DFT results

With r2SCAN+D3(BJ), we obtain for a substitutional aluminum impurity at the zinc site in ZnCu4Ca2Ge3 (P-4m2) (1/4 substitution) a mean density of states in a window of roughly ±0.4 eV centred on EF of 0.364 states/eV per atom.
With r2SCAN+rVV10, we obtain for GaY3O (Cmcm) a mean density of states in a window of roughly ±0.4 eV centred on EF of 0.671 states/eV per atom.